According to r²SCAN+rVV10, monoclinic (P21/c) Hf0.5Zr0.5O2 with Ca on 3.12% of the cation sites and compensating vacancies on 1.56% of the O sites (clamped to the polar phase's (111) plane at 0% biaxial strain, in its own lowest orientation, one quasi-random Zr16Hf15CaO63 cell) (remark: the monoclinic phase is strongly distorted) has an ECN(Ca) of 5.8, an average bond distance of Ca to its bonded neighbors of 2.296 Å, an ECN(Hf) of 6.2, an average bond distance of Hf to its bonded neighbors of 2.111 Å, an ECN(Zr) of 6.2 and an average bond distance of Zr to its bonded neighbors of 2.129 Å.
At the r²SCAN+rVV10 level, polar orthorhombic (Pca21) HfO2 with Ca on 3.12% of the cation sites and compensating vacancies on 1.56% of the O sites (clamped to the polar phase's (001) plane at +3% biaxial strain, in its own lowest orientation, one quasi-random Hf31CaO63 cell) shows an ECN(Ca) of 5.9, an average bond distance of Ca to its bonded neighbors of 2.320 Å, an ECN(Hf) of 6.4, an average bond distance of Hf to its bonded neighbors of 2.136 Å, an ECN(O) of 3.3 and an average bond distance of O to its bonded neighbors of 2.139 Å.
According to r²SCAN+rVV10, polar orthorhombic (Pca21) ZrO2 with Ca on 3.12% of the cation sites and compensating vacancies on 1.56% of the O sites ((111) film at +2% biaxial strain, one quasi-random Zr31CaO63 cell) has an ECN(Ca) of 6.0, an average bond distance of Ca to its bonded neighbors of 2.319 Å, an ECN(Zr) of 6.5, an average bond distance of Zr to its bonded neighbors of 2.150 Å, an ECN(O) of 3.3 and an average bond distance of O to its bonded neighbors of 2.153 Å.